## SnCdAg2SeS3 (Cm, monoclinic), missing S atom, 4b position, fractional coordinates 0.37, 0.26, 0.24
r2SCAN+rVV10 with HSE06 band edges results
remark: further charges may be stable
emission linewidth at 300 K for hole capture by the +1 charge state: 0.25 eV

## Al3GaO6 (R-3, rhombohedral), Cl on the O site, at (0.0, 0.31, 0.13), Wyckoff 18f
r2SCAN with HSE06 band edges results
emission linewidth at 300 K for hole capture by the 0 charge state: 0.89 eV

## Ga2CuAgSe4 (I-4, tetragonal), Ni on the Cu site
r2SCAN with HSE06 band edges results
300 K emission peak width (FWHM) for capture of a CBM electron by the +1 charge state: 0.21 eV

## YOF (P21/c, monoclinic), Zr on the Y site
r2SCAN with HSE06 band edges results
emission linewidth at 300 K for hole capture by the 0 charge state: 0.70 eV